Formula & Space group & System & Method & Result \\
\hline
CsCl-type RhAl & - & at p = 2.5 GPa & GGA-PBEsol & average volume per atom 13.0 Å³ per atom \\
Sb$_2$STe$_2$ & R3m & +1% (0001) biaxial strain & r2SCAN+rVV10 & calculated smallest valence-to-conduction band gap at the same k-point 0.466 eV \\
LiCuIn$_2$Te$_4$ & I-4 & +1% (001) biaxial strain & GGA-PBEsol & lattice parameter along the a axis 6.316 Å; cell parameter along the c axis 12.46 Å; density ρ 5.416 g cm⁻³; mean NN distance 2.645 Å; shortest center-to-vertex distance in the Te coordination polyhedron 2.565 Å; maximum first-shell bond length around tellurium 2.821 Å \\
SnGeS$_2$Te$_2$ & Pm & at p = 4.5 GPa & r2SCAN+D3(BJ) & average volume per atom 22.9 Å³ per atom \\